InGaZnO4 in the amorphous state, Zn atom (bonded to 5 O; to 4 O without the defect; 2.22 Å from the defect) at interstitial H (charge +1; as a hydroxyl; nearest metals Zn at 2.2 Å, Zn at 2.4 Å, In at 2.5 Å, Ga at 2.7 Å and Ga at 2.8 Å); r2SCAN (remark: such values missed their lab check; a learned potential made the glass); ⁶⁷Zn quadrupolar coupling constant C_Q: -12.0 MHz; electric field gradient asymmetry parameter: 0.77